Computed values

Mg4PdSn [C2/c]
functional: DFT (r2SCAN)
interband ε2 (0.5 eV): 85
interband ε2 (0.75 eV): 55
interband ε2 (1 eV): 42
interband ε2 (1.25 eV): 39
interband ε2 (1.5 eV): 38
interband ε2 (2 eV): 24

LiIrTl2H6 [P-3m1]
functional: r²SCAN shifted to the HSE06 gap
refractive index at 589 nm (across c): 2.54
refractive index at 589 nm (along c): 2.40

Rb3U3Ge2O13 [P-62c]
functional: r²SCAN+U shifted to the HSE06 gap
onset of direct absorption at 1 per μm: 5.16 eV
calculated onset above band gap: 1.31 eV
onset of direct absorption at 10 per μm: 5.28 eV
direct absorption at 589 nm: 0.00 per μm
efficiency of an ideal solar cell 0.5 μm thick by direct absorption: 0.0 %

Hf3Ni12Sn [P4/mmm]
functional: DFT (r2SCAN)
energy of formation: -0.4 eV per atom

AuV2O6 [C2/c]
functional: r²SCAN+U
largest spin moment within a sphere: 0.33 μB

NiFeCr4S8 [F-43m]
functional: DFT (r2SCAN)
interband ε2 (3 eV): 7.1
interband ε2 (5 eV): 6.8

TiPdAg [I4mm]
functional: DFT (r2SCAN)
energy of formation: -0.3 eV per atom

TiRhZn [Cmcm]
functional: DFT (r2SCAN)
elastic constant (C44): 70.3 GPa
elastic constant (C55): 92.6 GPa
elastic constant (C66): 53.1 GPa

V5Cr4Zn [P4/mmm]
functional: DFT (r2SCAN)
log moment slope with log volume: 4.80
hydrostatic bulk modulus: 126 GPa

Mg2PdSi [P63/mmc]
functional: DFT (r2SCAN)
interband ε2 (3 eV): 14
interband ε2 (5 eV): 6.1

LaAgCd [P-6m2]
functional: DFT (r2SCAN)
field gradient Vzz (Cd): 13.7 ×10²¹ V/m²
field gradient's asymmetry (Cd): 0.00

LiEu2(CN2)I3 [Fd-3m]
functional: DFT (r2SCAN)
electrons per atom (filled shells, Eu 5d): 0.9
band centre from the valence band top (filled shells, Eu 5d): -4.97 eV
electrons per atom (filled shells, Eu 4f): 7.0
band centre from the valence band top (filled shells, Eu 4f): -0.10 eV
electrons per atom (filled shells, C 2p): 1.9
band centre from the valence band top (filled shells, C 2p): -7.33 eV